Simulation summary

crystal; system; functional; remark; result
M-phase (P21/c) HfO2 (-101) film with 4 layers of metal ions and vacuum on both sides; bare; r2SCAN+rVV10; "not checked against measurements; the film left that phase as it relaxed, and what it became depends on the search"; "cation sublattice layer spacing L1–L2 (L1 at the surface, both faces averaged) 1.777 angstrom; cation sublattice layer spacing L2–L3 (L1 at the surface, both faces averaged) 1.647 angstrom"
a free-standing (-101) film of 8 cation layers cut from monoclinic (P21/c) ZrO2; at +3% biaxial strain, bare; r2SCAN+rVV10; not checked against measurements; "cation sublattice layer spacing L1–L2 (L1 at the surface, both faces averaged) 1.670 angstrom; cation sublattice layer spacing L2–L3 (L1 at the surface, both faces averaged) 1.809 angstrom; cation sublattice layer spacing L3–L4 (L1 at the surface, both faces averaged) 1.929 angstrom; cation sublattice layer spacing L4–L5 (L1 at the surface, both faces averaged) 1.816 angstrom"
T-phase (P42/nmc) Hf0.5Zr0.5O2 (110) film with 6 layers of metal ions and vacuum on both sides; indexed on a 3.6 × 3.6 × 5.2 Å cell, Hf and Zr in alternate planes, with 2 NH3 taken up on each face per 26 Å² cell; r2SCAN+rVV10; "not checked against measurements; it may have no barrier to the lower form; only metastable"; "cation sublattice layer spacing L1–L2 (L1 at the surface, both faces averaged) 2.492 angstrom; cation sublattice layer spacing L2–L3 (L1 at the surface, both faces averaged) 2.545 angstrom; cation sublattice layer spacing L3–L4 (L1 at the surface, both faces averaged) 2.532 angstrom"